Computed values

r2SCAN on HSE06 geometries predicts that Cr at the Ga position (Cr_Ga) in GaAs (gallium(III) arsenide) (charge -1, spin 2, about Cs symmetry, nucleus: As with 3 Ga at 2.41 to 2.44 Å and 1 Cr at 2.48 Å, 2.48 Å from the atom with the most spin) (remark: the isotropic part lacks core polarization; in a test radical the isotropic part was over 25% off the all-electron value) has an isotropic ⁷⁵As hyperfine coupling a of -36.6 MHz and an axial ⁷⁵As hyperfine coupling b (A∥ = a + 2b) of -7.69 MHz.